Compound, Case, Theory, Remark, Result
polar Pca2₁ Hf0.5Zr0.5O2 with cation-site Al and anion-site F fractions of 6.25% and 3.12% respectively, "σ = 0, Hf15Zr15Al2O62F2 SQS (one configuration), monodomain, direction 1 = longest axis, direction 3 = +P defined from the fluorite structure", LDA, not checked against measurements, C11 372 GPa; C22 393 GPa; C33 387 GPa; C23 136 GPa; C13 116 GPa; C12 148 GPa
polar orthorhombic (Pca21) HfO2 with Ag on 6.25% of the cation sites and compensating vacancies on 4.69% of the O sites, "stress-free, one quasi-random Hf30Ag2O61 cell, single domain, axis 1 the long one and 3 along the polarization as counted from fluorite", LDA, not checked against measurements, C11 282 GPa; C22 372 GPa; C33 387 GPa; C23 135 GPa; C13 125 GPa; C12 151 GPa
wurtzite GaN with 8.33% Ca and 4.17% Nb on the cation sublattice, "0 GPa, Ga42Ca4Nb2N48 quasirandom supercell, single configuration, one polar domain", LDA, not checked against measurements, C11 309 GPa; C12 133 GPa; C13 113 GPa; C33 314 GPa; C44 80 GPa
"Hf0.5Zr0.5O2:Tb (Pca2₁, 18.8% cation-site substitution, 4.69% of O sites vacant for charge balance)", "σ = 0, Hf13Zr13Tb6O61 SQS (one configuration), monodomain, direction 1 = longest axis, direction 3 = +P defined from the fluorite structure", PBEsol, not checked against measurements; the polar phase is strongly distorted; a more distorted form of the stress-free polar phase is lower, C11 304 GPa; C22 364 GPa; C33 351 GPa; C23 131 GPa; C13 102 GPa; C12 132 GPa
Pca2₁ ZrO2 with Mg on 6.25% and Ta on 12.5% of the cation sites, "σ = 0, Zr26Ta4Mg2O64 SQS (one configuration), monodomain, direction 1 = longest axis, direction 3 = +P defined from the fluorite structure", r2SCAN+rVV10, not checked against measurements, C11 341 GPa; C22 374 GPa; C33 367 GPa; C23 119 GPa; C13 94 GPa; C12 130 GPa
wurtzite-structure ZnO with 50% of its cation sites occupied by Ca, "0 GPa, Zn24Ca24O48 quasirandom supercell, single configuration, one polar domain", PBEsol, not checked against measurements, C11 139 GPa; C12 102 GPa; C13 80 GPa; C33 85 GPa; C44 43 GPa
wurtzite GaN with 8.33% Sr and 8.33% Hf on the cation sublattice, "0 GPa, Ga40Sr4Hf4N48 quasirandom supercell, single configuration, one polar domain", PBEsol, not checked against measurements, C11 272 GPa; C12 123 GPa; C13 100 GPa; C33 280 GPa; C44 73 GPa
polar orthorhombic (Pca21) HfO2 with Mg on 6.25% of the cation sites and W on 6.25% of the cation sites, "stress-free, one quasi-random Hf28Mg2W2O64 cell, single domain, axis 1 the long one and 3 along the polarization as counted from fluorite", HSE06, not checked against measurements, C11 305 GPa; C22 392 GPa; C33 389 GPa; C23 121 GPa; C13 78 GPa; C12 115 GPa
wurtzite GaN with 4.17% Be and 4.17% Ge on the cation sublattice, "0 GPa, Ga44Be2Ge2N48 quasirandom supercell, single configuration, one polar domain", r2SCAN, not checked against measurements, C11 363 GPa; C12 130 GPa; C13 93 GPa; C33 399 GPa; C44 99 GPa
wurtzite-structure GaN with 4.17% of its cation sites occupied by Cr, "0 GPa, Ga46Cr2N48 quasirandom supercell, single configuration, one polar domain", r2SCAN, "not checked against measurements; the gap is narrow, which makes responses unsure", C11 331 GPa; C12 156 GPa; C13 99 GPa; C33 382 GPa; C44 91 GPa
"ZrO2:Sc (Pca2₁, 12.5% cation-site substitution, 3.12% of O sites vacant for charge balance)", "(001) film, 0% biaxial strain, Zr28Sc4O62 SQS cell, single domain, axis 1 = long axis, axis 3 ∥ P (fluorite reference)", r2SCAN, not checked against measurements, C11 313 GPa; C22 381 GPa; C33 394 GPa; C23 129 GPa; C13 99 GPa; C12 128 GPa
Pca2₁ HfO2 with La on 12.5% and Mo on 6.25% of the cation sites, "σ = 0, Hf26La4Mo2O64 SQS (one configuration), monodomain, direction 1 = longest axis, direction 3 = +P defined from the fluorite structure", LDA, not checked against measurements, C11 318 GPa; C22 349 GPa; C33 350 GPa; C23 137 GPa; C13 116 GPa; C12 137 GPa
wurtzite GaN with 25% Sr and 25% Si on the cation sublattice, "0 GPa, Ga24Sr12Si12N48 quasirandom supercell, single configuration, one polar domain", r2SCAN+rVV10, not checked against measurements, C11 219 GPa; C12 110 GPa; C13 84 GPa; C33 254 GPa; C44 66 GPa
polar orthorhombic Hf0.25Zr0.75O2 (space group 29) with a cation-site Ti fraction of 6.25%, "σ = 0, Zr23Hf7Ti2O64 SQS (one configuration), monodomain, direction 1 = longest axis, direction 3 = +P defined from the fluorite structure", r2SCAN+rVV10, not checked against measurements, C11 334 GPa; C22 381 GPa; C33 372 GPa; C23 116 GPa; C13 87 GPa; C12 122 GPa
polar Pca2₁ HfO2 with cation-site La and anion-site F fractions of 12.5% and 6.25% respectively, "σ = 0, Hf28La4O60F4 SQS (one configuration), monodomain, direction 1 = longest axis, direction 3 = +P defined from the fluorite structure", HSE06, not checked against measurements, C11 302 GPa; C22 359 GPa; C33 369 GPa; C23 131 GPa; C13 99 GPa; C12 120 GPa
wurtzite ZnO with 25% Na and 25% Al on the cation sublattice, "0 GPa, Zn24Na12Al12O48 quasirandom supercell, single configuration, one polar domain", LDA, not checked against measurements, C11 165 GPa; C12 96 GPa; C13 87 GPa; C33 161 GPa; C44 37 GPa
wurtzite AlN with 25% Sr and 25% Ge on the cation sublattice, "0 GPa, Al24Sr12Ge12N48 quasirandom supercell, single configuration, one polar domain", HSE06, not checked against measurements, C11 237 GPa; C12 112 GPa; C13 86 GPa; C33 249 GPa; C44 72 GPa
polar orthorhombic (Pca21) HfO2 with Ca on 3.12% of the cation sites and Mo on 3.12% of the cation sites, "stress-free, one quasi-random Hf30CaMoO64 cell, single domain, axis 1 the long one and 3 along the polarization as counted from fluorite", LDA, not checked against measurements, C11 404 GPa; C22 402 GPa; C33 385 GPa; C23 136 GPa; C13 127 GPa; C12 162 GPa
Pca2₁ HfO2 with Ba on 3.12% and Ta on 6.25% of the cation sites, "σ = 0, Hf29Ta2BaO64 SQS (one configuration), monodomain, direction 1 = longest axis, direction 3 = +P defined from the fluorite structure", HSE06, not checked against measurements, C11 338 GPa; C22 398 GPa; C33 383 GPa; C23 130 GPa; C13 95 GPa; C12 133 GPa
wurtzite AlN with Ga on 4.17% of the cation sites and Gd on 4.17% of the cation sites, "stress-free, one quasi-random Al44Ga2Gd2N48 cell, single domain", HSE06, not checked against measurements, C11 375 GPa; C12 139 GPa; C13 113 GPa; C33 357 GPa; C44 112 GPa
Pca2₁ HfO2 with Y on 3.12% and P on 3.12% of the cation sites, "σ = 0, Hf30YPO64 SQS (one configuration), monodomain, direction 1 = longest axis, direction 3 = +P defined from the fluorite structure", PBEsol, not checked against measurements, C11 345 GPa; C22 361 GPa; C33 359 GPa; C23 131 GPa; C13 114 GPa; C12 135 GPa
S-substituted polar orthorhombic Hf0.5Zr0.5O2 (Pca2_1) with S on 1.56% of the anion sites, "σ = 0, Hf16Zr16O63S SQS (one configuration), monodomain, direction 1 = longest axis, direction 3 = +P defined from the fluorite structure", PBEsol, not checked against measurements, C11 372 GPa; C22 373 GPa; C33 359 GPa; C23 126 GPa; C13 112 GPa; C12 151 GPa